{"formula": "Hf2Ag", "sg": "I4/mmm", "xc": "PET-MAD-S 1.6 (machine-learned potential)", "minimum optical phonon frequency ω_min at the Γ point (imaginary modes negative) [cm-1]": 113.1}
{"formula": "Ni3RuGe3Si", "sg": "Pm, no. 6", "xc": "DFT-PBEsol", "E_form [eV atom⁻¹]": -0.42}
{"formula": "ZrHf5N6", "sg": "P-6m2, no. 187", "case": "pressure: 16 GPa", "xc": "DFT-PBEsol", "DOS near EF (about ±0.4 eV) [states/eV per atom]": 0.233}
{"formula": "Ni2PtFe", "sg": "P2/m, no. 10", "case": "+2.25% equibiaxial strain in (010), other strain components zero", "xc": "DFT-PBEsol", "magnetic moment [μB per atom]": 1.17}
{"formula": "FeRuBi2O6", "sg": "R3, no. 146", "case": "(0001) biaxial strain, ε = +1%", "xc": "DFT-r2SCAN", "magnetic moment [μB per atom]": 0.49}
{"formula": "TiHfSe2Te2", "sg": "P2/m, no. 10", "xc": "DFT-PBEsol", "E_form [eV atom⁻¹]": -0.97}
{"formula": "PtCs2I3F3", "sg": "Fmm2, no. 42", "xc": "DFT-PBEsol", "mean atomic volume [Å3/atom]": 32.5}
{"formula": "NiCo3Si8", "sg": "Pm-3m, no. 221", "case": "uniaxial strain ∥ [110]: +2%", "xc": "GFN1-xTB (tight binding)", "mean atomic volume [Å3/atom]": 14.0}